First-principles data

At the r2SCAN level, a neutral iron-on-antimony antisite (Fe$_{Sb}$) (next to 2 Co and 1 Fe) in CoFeSb$_{4}$ [No. 10] (24-atom cell, from the pure elements) (remark: doubtful: it includes the strain energy of another functional's geometry) shows an E$_{form}$ of 2.2 eV.
At the r2SCAN level, AlAu$_{4}$GaLa$_{2}$Zn$_{2}$ [No. 21] shows an atomic volume of 21 Å3/atom.